Calculated properties

We ran DFT (r2SCAN) on a tin substitutional on silicon (Sn(Si)) (site 2 of 5) in GeSi13 [R3] (1 of 39 replaced) and found that its a-axis length is 10.26 Å, its c-axis length is 9.491 Å, its average of the 4 shortest interatomic distances from the doping site is 2.546 Å and its lattice volume change on a per-atom basis is 1.355 %.